Formula & Symmetry & Theory & Remark & Hole mass (harmonic mean over directions) [m_e] \\
\hline
Sc$_4$MoWO$_{12}$ & Amm2 & LDA & doubtful & 1.912 \\